{"compound": "Ba2CuAuO4", "space_group": "P4/mmm", "system": "neutral Cu interstitial, 32-atom cell", "method": "BEEF-vdW", "density of states N(E) averaged over approximately EF ± 0.4 eV [states/eV per atom]": 0.463, "highest spin moment of any atom [μ_B]": 0.000}
{"compound": "Sc2Zn2Sn", "space_group": "C2/m", "method": "r2SCAN", "density of states N(E) averaged over approximately EF ± 0.4 eV [states/eV per atom]": 0.671}
{"compound": "In4Sb3AsSn4S4", "space_group": "R3m", "method": "r2SCAN", "density of states N(E) averaged over approximately EF ± 0.4 eV [states/eV per atom]": 0.088, "energy relative to the composition-weighted average of InSbSnS and InAsSnS in their R3m forms [meV per atom]": 2.254}
{"compound": "Au7Cu2", "space_group": "P-31m", "system": "substitutional Pt impurity at the Au site (next to 6 Au and 6 Cu), 1 in every 21 substituted", "method": "TM", "remark": "doubtful", "density of states N(E) averaged over approximately EF ± 0.4 eV [states/eV per atom]": 0.260}
{"compound": "Ti5VAlC3", "space_group": "R3m", "system": "neutral Al-on-vanadium antisite, 40-atom host supercell", "method": "r2SCAN", "density of states N(E) averaged over approximately EF ± 0.4 eV [states/eV per atom]": 0.464, "spin polarisation of the electronic states near the Fermi level [%]": -0.15}
{"compound": "NiCu2Al4", "space_group": "I4/mmm", "system": "neutral Al-on-Ni antisite, 28-atom host supercell", "method": "HSE06", "density of states N(E) averaged over approximately EF ± 0.4 eV [states/eV per atom]": 0.209}
{"compound": "LaIrZn", "space_group": "Imma", "method": "HSE06", "density of states N(E) averaged over approximately EF ± 0.4 eV [states/eV per atom]": 0.515}
{"compound": "Sc4CNSe2", "space_group": "P2/m", "method": "r2SCAN+SOC", "density of states N(E) averaged over approximately EF ± 0.4 eV [states/eV per atom]": 0.280}
{"compound": "TiPd2", "space_group": "I4/mmm", "system": "W substituting for Pd, 1 in 18", "method": "r2SCAN", "density of states N(E) averaged over approximately EF ± 0.4 eV [states/eV per atom]": 0.668}
{"compound": "Pt2SSe3", "space_group": "P3m1", "system": "neutral H interstitial defect, 24-atom host supercell", "method": "optB88-vdW", "density of states N(E) averaged over approximately EF ± 0.4 eV [states/eV per atom]": 0.211}
{"compound": "CaLaPt4In2", "space_group": "P-6m2", "method": "HSE12s", "density of states N(E) averaged over approximately EF ± 0.4 eV [states/eV per atom]": 0.358}
{"compound": "Fe5Co2Ni", "space_group": "Pm", "system": "neutral Ni-on-Fe antisite (next to 1 Co, 5 Fe and 2 Ni), 32-atom host supercell", "method": "PBEsol", "density of states N(E) averaged over approximately EF ± 0.4 eV [states/eV per atom]": 1.021, "spin polarisation of the electronic states near the Fermi level [%]": -40.50, "total spin magnetic moment of the cell [μ_B]": 65.28, "highest spin moment of any atom [μ_B]": 2.633}
{"compound": "SrAg6Zn6", "space_group": "C2/m", "system": "neutral Zn vacancy (site 1 of 3), 26-atom cell", "method": "rev-vdW-DF2", "density of states N(E) averaged over approximately EF ± 0.4 eV [states/eV per atom]": 0.344}
{"compound": "Hf2ZrTaS8", "space_group": "P2/m", "system": "substitutional La impurity at the Hf site (site 1 of 2), 1 in every 4 substituted", "method": "r2SCAN+D3(BJ)+SOC", "density of states N(E) averaged over approximately EF ± 0.4 eV [states/eV per atom]": 0.354}
{"compound": "SrIn4Ga3", "space_group": "P4/mmm", "method": "BEEF-vdW", "density of states N(E) averaged over approximately EF ± 0.4 eV [states/eV per atom]": 0.354}
{"compound": "La4BiAsPTe", "space_group": "P2/m", "method": "HSE06", "density of states N(E) averaged over approximately EF ± 0.4 eV [states/eV per atom]": 0.280, "energy relative to the composition-weighted average of La4BiAs2Te and La4BiP2Te in their P2/m forms [meV per atom]": 0.281}
{"compound": "NbO", "space_group": "Pm-3m", "system": "substitutional Cl impurity at the O site, 1 in every 12 substituted", "method": "PBEsol", "density of states N(E) averaged over approximately EF ± 0.4 eV [states/eV per atom]": 0.460}
{"compound": "Ca2PdCuAl4", "space_group": "Amm2", "system": "neutral Pd vacancy, 32-atom cell", "method": "HSE06", "density of states N(E) averaged over approximately EF ± 0.4 eV [states/eV per atom]": 0.323}
{"compound": "CdPtSi", "space_group": "Pnma", "method": "WC", "density of states N(E) averaged over approximately EF ± 0.4 eV [states/eV per atom]": 0.318}
{"compound": "K2NbSnO6", "space_group": "Fm-3m", "system": "neutral Sn vacancy defect, 40-atom host supercell", "method": "mBEEF", "density of states N(E) averaged over approximately EF ± 0.4 eV [states/eV per atom]": 0.329}
{"compound": "Zr2TiMo3N6", "space_group": "P312", "method": "LDA", "density of states N(E) averaged over approximately EF ± 0.4 eV [states/eV per atom]": 0.357}
{"compound": "VMnIr2", "space_group": "P4/mmm", "system": "neutral Ir vacancy defect, 32-atom host supercell", "method": "BEEF-vdW", "remark": "doubtful", "density of states N(E) averaged over approximately EF ± 0.4 eV [states/eV per atom]": 0.918, "spin polarisation of the electronic states near the Fermi level [%]": -27.70, "total spin magnetic moment of the cell [μ_B]": 15.97, "highest spin moment of any atom [μ_B]": 2.679}
{"compound": "Hf2TiTe6", "space_group": "P-3m1", "system": "neutral Te vacancy defect (site 1 of 3), 36-atom host supercell", "method": "rVV10", "density of states N(E) averaged over approximately EF ± 0.4 eV [states/eV per atom]": 0.482}
{"compound": "HfZr2MoC4", "space_group": "P-1", "method": "r2SCAN", "density of states N(E) averaged over approximately EF ± 0.4 eV [states/eV per atom]": 0.318}